Computed values

According to DFT-HSE06, ScCuAl4Ge2 (space group R-3m) (+3.6% shear strain between [0001] and [11-20]) has a calculated band gap of 0.00 eV. According to SG4, cubic CuAu (space group Pm-3m, No. 221) ((001) plane strained biaxially by +2.4%, remaining dimensions unchanged) has a calculated band gap of 0.00 eV.